{"compound": "monoclinic CdGeAsSb", "space_group": "Cc, no. 9", "system": "+1% biaxial strain in the (100) plane", "method": "PBEsol", "distance from Ge to its farthest first-shell neighbor [Å]": 2.653, "(100) out-of-plane strain [%]": -0.681}
{"compound": "monoclinic ordered Si0.5Sn0.25Ge0.25", "space_group": "Cc, no. 9", "system": "+1% uniaxial strain along [001]", "method": "HSE06", "distance from Ge to its farthest first-shell neighbor [Å]": 2.644, "average lateral strain [%]": -0.202}
{"compound": "monoclinic Zr2PbGeS6Se2", "space_group": "Cm, no. 8", "system": "at 4.5 GPa", "method": "r2SCAN+D3(BJ)", "distance from Ge to its farthest first-shell neighbor [Å]": 2.479, "relative change in volume ΔV/V0 [%]": -11.15}
{"compound": "orthorhombic Ge2N2O", "space_group": "Imm2, no. 44", "system": "-0.8% biaxial strain in the (001) plane", "method": "r²SCAN", "distance from Ge to its farthest first-shell neighbor [Å]": 1.844, "(001) out-of-plane strain [%]": 0.613}
{"compound": "monoclinic ordered Sn0.375Ge0.625", "space_group": "Cm, no. 8", "system": "+1% biaxial strain in the (001) plane", "method": "r²SCAN", "distance from Ge to its farthest first-shell neighbor [Å]": 2.726, "(001) out-of-plane strain [%]": -0.642}
{"compound": "CaGe", "space_group": "Cmcm", "system": "-3% biaxial strain in the (001) plane", "method": "r²SCAN", "distance from Ge to its farthest first-shell neighbor [Å]": 2.583, "(001) out-of-plane strain [%]": 1.522}
{"compound": "La3CuGe3", "space_group": "Imm2", "method": "r²SCAN", "distance from Ge to its farthest first-shell neighbor [Å]": 2.652}
{"compound": "monoclinic La3Y3InGa2Ge3", "space_group": "C2, no. 5", "system": "+3% biaxial strain in the (001) plane", "method": "r²SCAN", "distance from Ge to its farthest first-shell neighbor [Å]": 2.841, "(001) out-of-plane strain [%]": -1.556}
{"compound": "Cs2GeP2", "space_group": "Ibam", "system": "-1.2% biaxial strain in the (100) plane", "method": "HSE06", "distance from Ge to its farthest first-shell neighbor [Å]": 2.354, "(100) out-of-plane strain [%]": 0.998}
{"compound": "orthorhombic ordered Si0.5Ge0.5", "space_group": "Imm2, no. 44", "method": "r²SCAN", "distance from Ge to its farthest first-shell neighbor [Å]": 2.487}
{"compound": "orthorhombic ordered Sn0.125Ge0.25Si0.625", "space_group": "Pmm2, no. 25", "system": "-2.4% biaxial strain in the (100) plane", "method": "r²SCAN", "distance from Ge to its farthest first-shell neighbor [Å]": 2.402, "(100) out-of-plane strain [%]": 1.306}
{"compound": "orthorhombic ordered Ge0.3Si0.7", "space_group": "Imm2, no. 44", "method": "HSE06", "distance from Ge to its farthest first-shell neighbor [Å]": 2.433}
{"compound": "orthorhombic ordered BaSn0.5Ge0.5", "space_group": "Amm2, no. 38", "method": "r²SCAN", "distance from Ge to its farthest first-shell neighbor [Å]": 2.824}
{"compound": "Si4GeSn3", "space_group": "Pmm2", "system": "at 0.5 GPa", "method": "r²SCAN", "distance from Ge to its farthest first-shell neighbor [Å]": 2.598, "relative change in volume ΔV/V0 [%]": -0.728}
{"compound": "epsilon1-Cu3Ge", "space_group": "Pmmn", "system": "-0.75% biaxial strain in the (001) plane", "method": "r²SCAN", "distance from Ge to its farthest first-shell neighbor [Å]": 2.678, "(001) out-of-plane strain [%]": 0.911}
{"compound": "orthorhombic Cu2GeS2Se", "space_group": "Imm2, no. 44", "system": "-0.5% biaxial strain in the (001) plane", "method": "r²SCAN", "distance from Ge to its farthest first-shell neighbor [Å]": 2.460, "(001) out-of-plane strain [%]": 0.591}
{"compound": "monoclinic ordered LiSn0.5Ge0.5Se1.5S0.5", "space_group": "Cm, no. 8", "system": "-0.8% biaxial strain in the (100) plane", "method": "r²SCAN", "distance from Ge to its farthest first-shell neighbor [Å]": 2.376, "(100) out-of-plane strain [%]": 0.793}
{"compound": "orthorhombic ZrGeO4", "space_group": "Cmmm, no. 65", "system": "at 4 GPa", "method": "HSE06", "distance from Ge to its farthest first-shell neighbor [Å]": 1.946, "relative change in volume ΔV/V0 [%]": -1.653}
{"compound": "orthorhombic ZnGeO3", "space_group": "Amm2, no. 38", "method": "r²SCAN", "distance from Ge to its farthest first-shell neighbor [Å]": 1.809}
{"compound": "monoclinic K2GeBr4", "space_group": "C2/m, no. 12", "system": "-0.5% biaxial strain in the (001) plane", "method": "r²SCAN", "distance from Ge to its farthest first-shell neighbor [Å]": 2.842, "(001) out-of-plane strain [%]": 0.368}
{"compound": "La2ZrScGe2", "space_group": "Immm", "system": "at 2 GPa", "method": "r²SCAN", "distance from Ge to its farthest first-shell neighbor [Å]": 3.282, "relative change in volume ΔV/V0 [%]": -2.902}
{"compound": "orthorhombic ordered Si0.5Ge0.5Cl2", "space_group": "Pmn2_1, no. 31", "method": "HSE06+D3", "distance from Ge to its farthest first-shell neighbor [Å]": 2.407}
{"compound": "orthorhombic ordered Ge0.25Si0.75", "space_group": "Pmmn, no. 59", "system": "+3% biaxial strain in the (001) plane", "method": "r²SCAN", "distance from Ge to its farthest first-shell neighbor [Å]": 2.438, "(001) out-of-plane strain [%]": -2.197}
{"compound": "orthorhombic SnGe5", "space_group": "Imm2, no. 44", "system": "+4.5% biaxial strain in the (010) plane", "method": "r²SCAN", "distance from Ge to its farthest first-shell neighbor [Å]": 2.689, "(010) out-of-plane strain [%]": -1.680}
{"compound": "monoclinic ordered Cd2Sn0.5Ge0.5O4", "space_group": "C2/m, no. 12", "system": "+0.5% biaxial strain in the (010) plane", "method": "HSE06", "distance from Ge to its farthest first-shell neighbor [Å]": 2.007, "(010) out-of-plane strain [%]": -0.560}
{"compound": "TiGeSi2O8", "space_group": "Immm", "system": "+1.6% biaxial strain in the (001) plane", "method": "r²SCAN", "distance from Ge to its farthest first-shell neighbor [Å]": 1.944, "(001) out-of-plane strain [%]": -0.362}
{"compound": "monoclinic SrGeP2O8", "space_group": "C2/m, no. 12", "system": "-1% uniaxial strain along [010]", "method": "r²SCAN", "distance from Ge to its farthest first-shell neighbor [Å]": 1.885, "average lateral strain [%]": 0.379}
{"compound": "triclinic CaGe2O5", "space_group": "P-1, no. 2", "system": "-1% biaxial strain in the (100) plane", "method": "HSE06", "distance from Ge to its farthest first-shell neighbor [Å]": 1.967, "(100) out-of-plane strain [%]": 0.542}
{"compound": "BaCu2GeSe4", "space_group": "I222", "method": "r²SCAN", "distance from Ge to its farthest first-shell neighbor [Å]": 2.380}
{"compound": "orthorhombic PbGe3Si", "space_group": "Imm2, no. 44", "system": "-3% uniaxial strain along [010]", "method": "r²SCAN", "distance from Ge to its farthest first-shell neighbor [Å]": 2.674, "average lateral strain [%]": 0.777}
{"compound": "monoclinic Ag2GeS3", "space_group": "Cc, no. 9", "system": "+0.5% biaxial strain in the (010) plane", "method": "HSE06", "distance from Ge to its farthest first-shell neighbor [Å]": 2.340, "(010) out-of-plane strain [%]": -0.365}
{"compound": "SrGeNb2O8", "space_group": "C2/m", "system": "-3% biaxial strain in the (001) plane", "method": "HSE06", "distance from Ge to its farthest first-shell neighbor [Å]": 1.895, "(001) out-of-plane strain [%]": 2.208}